crystal; system; functional; remark; energy of the transition state relative to the gas-phase reactant [eV]
CH₃CH(CH₃)OH* → CH₃CH(CH₂)OH* + H* on Ir(111) already carrying 2.9 × 10¹⁴ CH₂CHCH₂/cm²; lateral cell area: 1.03 nm²; RPBE//rev-vdW-DF2; "the layer rearranges into a higher form than its reference, and a lower one may exist; any barrier to entering the layer is left out"; 2.08
the reaction HCOOH* → HCOO* + H* on Mo(321) precovered with 3.6 N(CH3)2 per nm²; 1.11 nm² cell; optB88-vdW//rev-vdW-DF2; "the same calculation in rev-vdW-DF2 missed its lab check on clean surfaces' barriers; any barrier to entering the layer is left out"; -0.93
loss of one H atom from adsorbed HCHO to the Ru(0001) surface, leaving HCO* and H*, at a chlorine precoverage of 5.9 atoms per nm²; lateral cell area: 1.02 nm²; rev-vdW-DF2; "this method missed its lab check on clean surfaces' barriers; any barrier to entering the layer is left out"; -0.72